DFT results

Within r2SCAN meta-GGA, an O atom (bonded to 1 In and 3 Zn; 3.51 Å from the defect) at an O vacancy holding one H (charge -1; as H on metal; the missing O was bonded to 1 In and 3 Zn; nearest metals Zn at 1.9 Å, Zn at 2.0 Å, Zn at 2.1 Å, In at 2.2 Å and Zn at 3.1 Å) in amorphous In-Zn oxide (In:Zn = 1:3) (remark: such values missed their lab check; a learned potential made the glass; it may ionize in a larger cell; metals trap two of the electrons, and in HSE06 such forms are almost never as stable as charge +1) is found to have a C_Q (e²qQ/h) of ¹⁷O of -1.81 MHz and a quadrupole asymmetry parameter η of 0.37. An O atom (bonded to 4 Zn; 3.26 Å from the defect) at an O vacancy holding one H (charge +1; as H on metal; the missing O was bonded to 1 Ga and 3 Zn; nearest metals Zn at 1.8 Å, Zn at 1.8 Å, Zn at 2.7 Å, Zn at 2.9 Å and Ga at 2.9 Å) in a-In–Ga–Zn–O with cation ratio In:Ga:Zn = 1:3:6 was studied in r2SCAN meta-GGA (remark: such values missed their lab check; a learned potential made the glass; includes a lasting rearrangement of the glass), where its C_Q (e²qQ/h) of ¹⁷O equals -1.50 MHz and its quadrupole asymmetry parameter η equals 0.55.